{"formula": "an O vacancy with 2 N in place of 2 O beside it near the interface of monoclinic HfO2(001) on amorphous SiO2", "case": "0.7 Å into the monoclinic HfO2 from interface 1", "xc": "HISS", "remark": "one site in one model; involves a charge at which two N have bonded as N2 or its anion; the defect moves or rebonds away from this site; a nearby site is lower; a lower state of another sort isn't counted; the same calculation in HSE06 missed its lab check", "trap level Et(+5/+2) above EV of monoclinic HfO2 [eV]": 2.08}